DFT results

Crystal & Space group & System & Theory & Remark & Result \\
\hline
cubic yttrium sesquioxide & - & Zr$_{Y}$-Si$_{Y}$ complex, charge +1, spin 1/2, on the Y site with 6 O at a mean 2.28 Å and the Y site with 6 O at a mean 2.28 Å, about C1 symmetry, nucleus: Zr with 6 O at 2.05 to 2.76 Å, part of the defect and with the most spin & HSE06 hybrid DFT & hardly checked against measurements for such a metal; this charge is never the stable one; much of the isotropic part may be the PAW potential's error; the isotropic part is numerically unsure by about 3 MHz; the orbital term is left out, and may be large; the isotropic part lacks core polarization & ⁹¹Zr principal hyperfine coupling constant of smallest magnitude -117 MHz; intermediate-magnitude principal value of the ⁹¹Zr hyperfine tensor -128 MHz; A(⁹¹Zr) principal value (largest in magnitude) -161 MHz \\
polar Pca2₁ phase of ZrO$_2$ doped with C on 1.56% of anion sites and compensated by vacancies on 1.56% of O sites & - & σ = 0, Zr$_{32}$CO$_{62}$ cell, uniform +P → tetragonal → −P switching & DFT-LDA & not checked against measurements & polarization reversal barrier 13.4 meV per formula unit; energy difference between the reversed and initial states at fixed dopant positions -0.1 meV per formula unit; ferroelectric polarization P$_s$ along c, half of the total reversal 2P_s 48.4 μC/cm2 \\
Cu3Al & Pmmn & free-standing 1.47 nm thick (100) film, with the a axis shorter than b, 7 atomic layers & PBEsol on rescaled r2SCAN geometries & - & density of states at the Fermi level 0.353 states/(eV atom) \\
gallium mononitride & - & Mg$_{Ga}$-B$_{Ga}$ complex, charge 0, C1 symmetry, local vibrational mode: the 7th highest of 9, in a phonon gap & r2SCAN meta-GGA & its lab check passed, but had no case like this & harmonic wavenumber ν̃ 432 1/cm; ω$_{harm}$ (defect B: ¹¹B → ¹⁰B) 436 1/cm \\
bond-breaking step CH$_3$CH$_2$OH* → CH$_2$CH$_2$OH* + hydrogen adatom on iridium (111) with a preadsorbed CH$_2$CHCH$_2$ density of 2.9 nm⁻² & - & simulation cell of 1.03 nm² in the surface plane & RPBE//rev-vdW-DF2 & the reactant is unbound in this method, so this means little & E$_{TS}$ − E$_{IS}$, with the adsorbed reactant as initial state 1.64 eV \\
gas-phase reaction Pt(CO)3(NH3) → Pt(CO)2(NH3) + CO & - & - & ωB97M-V//PBE0-D3(BJ) & not checked against measurements & Δ$_r$G (298 K, 1 bar) 12 kJ mol⁻¹; Δ$_r$G (500 K, 1 bar) -20 kJ mol⁻¹ \\
amorphous Ga-Zn oxide (Ga:Zn = 1:2) & - & 12 O atoms (those within 4 Å of the defect) at an O vacancy (charge 0; the missing O was bonded to 1 Ga and 2 Zn; nearest metals Zn at 1.3 Å, Ga at 1.6 Å, Zn at 1.7 Å, Zn at 3.4 Å and Ga at 3.5 Å) & r2SCAN meta-GGA & not checked against measurements; a learned potential made the glass & initial-state contribution to the mean oxygen 1s binding-energy shift from the same atoms in the absence of the defect -0.10 eV \\
baddeleyite (zirconium(IV) oxide) & - & Ga$_{Zr}$ center, spin state with total moment 3 μB for defect charge +2 and 2 μB for defect charge +1 & HSE06 hybrid DFT & the same atoms are lower as another defect; the host also self-traps holes; such barriers missed their lab check, and real ones can be far lower & hole capture barrier E$_b$ (classical, CCD, initial charge state q = +1) 0.15 eV \\